Computed values

Zr3PdCu2 (space group P4/mmm) by r²SCAN → EFG tensor eigenvalue V$_{zz}$ for Pd -2.22 ×10²¹ V/m², electric field gradient asymmetry η at the palladium nucleus 0.00, modulus of the palladium nuclear quadrupole coupling e²Qq/h 35.4 MHz, frequency of the uppermost Pd NQR line 10.6 MHz, EFG tensor eigenvalue V$_{zz}$ for Cu 1.27 ×10²¹ V/m², electric field gradient asymmetry η at the copper nucleus 0.00
Cs$_2$MnGeCl$_6$ (space group Fm$\bar{3}$m) by r2SCAN+U+rVV10 → EFG tensor eigenvalue V$_{zz}$ for Cs 0.00 ×10²¹ V/m², EFG tensor eigenvalue V$_{zz}$ for Mn 0.00 ×10²¹ V/m², EFG tensor eigenvalue V$_{zz}$ for Ge -0.132 ×10²¹ V/m², electric field gradient asymmetry η at the germanium nucleus 0.00, modulus of the germanium nuclear quadrupole coupling e²Qq/h 0.626 MHz, frequency of the uppermost Ge NQR line 0.104 MHz
La$_5$Ag$_2$N$_2$ (space group Ima2) by r2SCAN+rVV10 → EFG tensor eigenvalue V$_{zz}$ for Ag 8.01 ×10²¹ V/m², electric field gradient asymmetry η at the silver nucleus 0.33
Y$_5$GaSe$_4$ (space group I4/m) by r²SCAN → EFG tensor eigenvalue V$_{zz}$ for Ga 2.42 ×10²¹ V/m², electric field gradient asymmetry η at the gallium nucleus 0.00, modulus of the gallium nuclear quadrupole coupling e²Qq/h 10.0 MHz, frequency of the uppermost Ga NQR line 5.01 MHz, EFG tensor eigenvalue V$_{zz}$ for Se 2.31 ×10²¹ V/m², electric field gradient asymmetry η at the selenium nucleus 0.49
SrCu$_5$P$_2$ (space group Immm) by r²SCAN → EFG tensor eigenvalue V$_{zz}$ for Sr 1.97 ×10²¹ V/m², electric field gradient asymmetry η at the strontium nucleus 0.39, modulus of the strontium nuclear quadrupole coupling e²Qq/h 14.5 MHz, frequency of the uppermost Sr NQR line 2.39 MHz, EFG tensor eigenvalue V$_{zz}$ for P 0.65 ×10²¹ V/m², electric field gradient asymmetry η at the phosphorus nucleus 0.32
Ni$_3$S (space group C2) by r²SCAN → EFG tensor eigenvalue V$_{zz}$ for S -2.25 ×10²¹ V/m², electric field gradient asymmetry η at the sulfur nucleus 0.17, modulus of the sulfur nuclear quadrupole coupling e²Qq/h 3.77 MHz, frequency of the uppermost S NQR line 1.89 MHz
Pd$_{12}$GaSn$_3$ (space group P4/mmm) by r²SCAN → EFG tensor eigenvalue V$_{zz}$ for Ga 0.19 ×10²¹ V/m², electric field gradient asymmetry η at the gallium nucleus 0.00, modulus of the gallium nuclear quadrupole coupling e²Qq/h 0.797 MHz, frequency of the uppermost Ga NQR line 0.399 MHz
Y6AlS4 (space group Cmcm) by r²SCAN → EFG tensor eigenvalue V$_{zz}$ for Al 1.08 ×10²¹ V/m², electric field gradient asymmetry η at the aluminum nucleus 0.66, modulus of the aluminum nuclear quadrupole coupling e²Qq/h 3.84 MHz, frequency of the uppermost Al NQR line 1.08 MHz
Mg$_4$Ag$_2$ZnGa$_2$ (space group P$\bar{1}$) by r²SCAN → EFG tensor eigenvalue V$_{zz}$ for Ga -6.03 ×10²¹ V/m², electric field gradient asymmetry η at the gallium nucleus 0.22, modulus of the gallium nuclear quadrupole coupling e²Qq/h 24.9 MHz, frequency of the uppermost Ga NQR line 12.6 MHz
perovskite TlCoF$_3$ by r2SCAN+U → EFG tensor eigenvalue V$_{zz}$ for Tl 0.112 ×10²¹ V/m², electric field gradient asymmetry η at the thallium nucleus 0.00, EFG tensor eigenvalue V$_{zz}$ for Co 9.09 ×10²¹ V/m², electric field gradient asymmetry η at the cobalt nucleus 0.00, modulus of the cobalt nuclear quadrupole coupling e²Qq/h 92.3 MHz, frequency of the uppermost Co NQR line 19.8 MHz
LaCo$_3$B (space group Imma) by r²SCAN → EFG tensor eigenvalue V$_{zz}$ for La -6.99 ×10²¹ V/m², electric field gradient asymmetry η at the lanthanum nucleus 0.51, modulus of the lanthanum nuclear quadrupole coupling e²Qq/h 34.8 MHz, frequency of the uppermost La NQR line 7.26 MHz, EFG tensor eigenvalue V$_{zz}$ for B -0.87 ×10²¹ V/m², electric field gradient asymmetry η at the boron nucleus 0.12
BaLaAgSe3 (space group Cmcm) by r2SCAN+rVV10 → EFG tensor eigenvalue V$_{zz}$ for Ag -2.50 ×10²¹ V/m², electric field gradient asymmetry η at the silver nucleus 0.98, EFG tensor eigenvalue V$_{zz}$ for Ba -3.17 ×10²¹ V/m², electric field gradient asymmetry η at the barium nucleus 0.20, modulus of the barium nuclear quadrupole coupling e²Qq/h 18.1 MHz, frequency of the uppermost Ba NQR line 9.11 MHz
monoclinic PbIn2ThBr8 (space group P2/m, No. 10) by r2SCAN+rVV10 → EFG tensor eigenvalue V$_{zz}$ for Th -18.0 ×10²¹ V/m², electric field gradient asymmetry η at the thorium nucleus 0.85, modulus of the thorium nuclear quadrupole coupling e²Qq/h 1352 MHz, frequency of the uppermost Th NQR line 367 MHz
Cs$_2$Ta$_3$Cl$_9$ (space group C2/m) by r2SCAN+rVV10 → EFG tensor eigenvalue V$_{zz}$ for Cs -7.99 ×10²¹ V/m², electric field gradient asymmetry η at the cesium nucleus 0.22, modulus of the cesium nuclear quadrupole coupling e²Qq/h 0.663 MHz, frequency of the uppermost Cs NQR line 0.141 MHz
SrLaScO$_4$ (space group I4mm) by r²SCAN → EFG tensor eigenvalue V$_{zz}$ for Sr -8.40 ×10²¹ V/m², electric field gradient asymmetry η at the strontium nucleus 0.00, modulus of the strontium nuclear quadrupole coupling e²Qq/h 62.0 MHz, frequency of the uppermost Sr NQR line 10.3 MHz, EFG tensor eigenvalue V$_{zz}$ for La -16.4 ×10²¹ V/m², electric field gradient asymmetry η at the lanthanum nucleus 0.00
NbNi$_2$B$_2$ (space group I4/mmm) by r²SCAN → EFG tensor eigenvalue V$_{zz}$ for Nb -1.82 ×10²¹ V/m², electric field gradient asymmetry η at the niobium nucleus 0.06, modulus of the niobium nuclear quadrupole coupling e²Qq/h 14.1 MHz, frequency of the uppermost Nb NQR line 2.35 MHz, EFG tensor eigenvalue V$_{zz}$ for Ni 1.33 ×10²¹ V/m², electric field gradient asymmetry η at the nickel nucleus 0.45